## Co$_3$Sc$_2$F$_{15}$ [P2/m]
r2SCAN+U results
V/N: 15 Å³ per atom

## Sr$_2$GaCrO$_5$ [Ima2]
r2SCAN+U results
V/N: 13 Å³ per atom

## Cs4SrMnTe4 [I222]
DFT (PBE) results
V/N: 50 Å³ per atom

## Li3MoO4(OH) [R3m]
r2SCAN+rVV10 results
V/N: 14 Å³ per atom